First-principles data

| compound | symmetry | system | method | remark | formation energy per atom [eV per atom] |
|---|---|---|---|---|---|
| 1T-CNb2S2 | - | two-dimensional crystal, 1-layer-thick film | PBE+rVV10L | doubtful: it includes the strain energy of another functional's geometry | -0.9 |
| Ge3N8SiSn2 | Pm, #6 | - | DFT (PBEsol) | - | -0.1 |